DFT results

HSE06 hybrid DFT run on K2BiNbO6 (space group Fm-3m, No. 225) finished: net spin moment = 0.00 μ_B/atom
r2SCAN meta-GGA run on SmNi2B2C (space group I4/mmm, No. 139), (1 1 2) face, no spin finished: work function φ = 3.87 eV
HSE06+D3 run on LiAlGe3 (space group Pnma, No. 62) finished: ρ = 4.32 g/cc
r2SCAN+rVV10 run on ClO3F (space group R3m), (40-41) surface finished: specific surface energy = 0.08 J m-2
DFT (PBEsol) run on Lu3PtAu2Sn3 (space group Imm2) finished: ΔH_f = -0.91 eV atom⁻¹
r2SCAN meta-GGA run on Sn2O(PO4)2 (space group Pnma, No. 62) finished: shear modulus G = 39 GPa, E-modulus = 102 GPa
r2SCAN meta-GGA run on GeSi3C4 (space group I-42m, No. 121) finished: compression modulus = 218 GPa
HSE06 hybrid DFT run on Ba3Al2Sb4 (space group Pnma, No. 62) finished: atomic volume = 35.1 Å3/atom